## AlSiGeTaO<sub>8</sub> (space group I-4m2, No. 119)
DFT (LDA) results
atomic volume: 9.9 Å³/atom

## NaLaHfSnO<sub>6</sub> (space group I-4, No. 82), +1.6% uniaxial strain along [110]
DFT-r2SCAN results
atomic volume: 13.1 Å³/atom

## Ga<sub>2</sub>AlAs<sub>3</sub> (space group P6<sub>3</sub>mc, No. 186)
optB88-vdW results
theoretical band gap: 0.35 eV

## Cd<sub>2</sub>ZnTe<sub>3</sub> (space group Imm2, No. 44)
DFT-PBE results
directionally averaged hole effective mass (harmonic mean): 0.146 m_0